compound & space group & system & theory & result \\
\hline
Cu-Ag-In compound CuAg$_{4}$In$_{3}$ & #187 & on the lattice of AuAg4In3 & r²SCAN & average nearest-neighbor distance 2.875 Å; mean Cu-site bond distance (CN = 12) 2.874 Å \\
In-Bi compound In$_{4}$Bi & #164 & +1.6% uniaxial strain along [1-100], other dimensions held & r²SCAN & average nearest-neighbor distance 3.317 Å; minimum first-shell distance around In 3.281 Å; d$_{max}$ from In to its first coordination shell 3.507 Å \\
In$_{3}$Al$_{2}$AsSb$_{4}$ & #160 & -1.5% biaxial strain in the (0001) plane, other dimensions held & r²SCAN & average nearest-neighbor distance 2.660 Å; minimum first-shell distance around In 2.673 Å; d$_{max}$ from In to its first coordination shell 2.813 Å \\
Rb$_{4}$RuO$_{4}$ (rubidium ruthenium oxide) & #12 & +2.25% shear strain between [100] and [010] & HSE06 & average nearest-neighbor distance 2.288 Å; minimum first-shell distance around Ru 1.879 Å; d$_{max}$ from Ru to its first coordination shell 1.881 Å \\